Simulation summary

Task: estimate the r2SCAN+rVV10 result for monoclinic C10H14ClNO3 [#4].
Answer: average C Bader charge 0.27 e, average H Bader charge 0.20 e, average O Bader charge -1.20 e, average N Bader charge -1.15 e and average Cl Bader charge -0.75 e

Q: What does r²SCAN give for BaVNiP2 [I-4m2]?
A: The nearest-neighbour bond length d(Ni–P) is 2.31 Å, the nearest-neighbour bond length d(V–P) is 2.31 Å and the nearest-neighbour bond length d(Ba–P) is 3.38 Å.

Q: What does r²SCAN give for trigonal AlBiO6Rh [#163]?
A: The size of the Al NMR quadrupolar coupling CQ is 1.11 MHz, the highest ν_NQR(Al) is 0.333 MHz, the electric field gradient Vzz at Rh is 4.51 ×10²¹ V/m², the (Vxx − Vyy)/Vzz at the Rh site is 0.00, the electric field gradient Vzz at O is 9.83 ×10²¹ V/m² and the (Vxx − Vyy)/Vzz at the O site is 0.87.

Q: What does r²SCAN give for tetragonal AuPt3Zn2 [#123]?
A: The ⟨ε2^inter⟩ (800–2500 nm) is 18.

Task: estimate the r²SCAN result for cubic MgS8Y6 [#225].
Answer: density of states at the Fermi level 0.27 per eV per atom

Q: What does r²SCAN give for ScHf2Zr3N6 [C2/m]?
A: The real relative permittivity (n² − k²) at 633 nm is -13 and the imaginary part of the relative permittivity at 633 nm is 2.1.

Task: estimate the HSE06 result for SrZn(AsO4)(OH) [P212121].
Answer: theoretical lowest direct bandgap 4.87 eV and bandgap calculated with spin–orbit coupling (SOC) 4.87 eV

Q: What does r²SCAN give for Mg2ZrPt5 [I4/mmm]?
A: The PDOS(EF) of zirconium 4d orbitals per eV per atom of Zr is 0.37 and the PDOS(EF) of platinum 5d orbitals per eV per atom of Pt is 0.27.

Task: estimate the r²SCAN result for triclinic HNaSe2 [#1].
Answer: theoretical band gap Eg 1.49 eV

Q: What does r²SCAN give for tetragonal GeHf4Sn [#124]?
A: The electric field gradient Vzz at Ge is 12.9 ×10²¹ V/m², the (Vxx − Vyy)/Vzz at the Ge site is 0.00, the size of the Ge NMR quadrupolar coupling CQ is 61.2 MHz and the highest ν_NQR(Ge) is 10.2 MHz.

Task: estimate the r2SCAN+U result for Ba3Co2O8 [R-3m].
Answer: heat of formation -1.88 eV/atom

Q: What does r²SCAN give for BaGeN [C2/m]?
A: The average Ba Bader charge is 1.32 e, the average Ge Bader charge is -0.61 e and the average N Bader charge is -0.72 e.

Q: What does r²SCAN give for orthorhombic PtZnZr2 [#38]?
A: The B0 is 141 GPa.

Task: estimate the r²SCAN result for orthorhombic AuGaY [#62].
Answer: electric field gradient Vzz at Y 1.02 ×10²¹ V/m², (Vxx − Vyy)/Vzz at the Y site 0.50, electric field gradient Vzz at Ga 7.50 ×10²¹ V/m², (Vxx − Vyy)/Vzz at the Ga site 0.03, size of the Ga NMR quadrupolar coupling CQ 31.0 MHz and highest ν_NQR(Ga) 15.5 MHz

Q: What does r²SCAN give for monoclinic Ca2Ga2Ni4Y [#12]?
A: The ρλ along the worst axis is 21.7 ×10⁻¹⁶ Ω m².

Task: estimate the r²SCAN result for rhombohedral Mg3NpO6 [#148].
Answer: Np spin moment magnitude (with SOC) 0.94 Bohr magnetons